Computed values

When a neutral In-on-Pt antisite (site 2 of 4) in Ti2Pt9In in P4/mmm (24-atom cell, from the pure elements) is calculated with HSE06 (remark: doubtful: it includes the strain energy of another functional's geometry), the defect formation enthalpy ΔHf is 0.75 eV.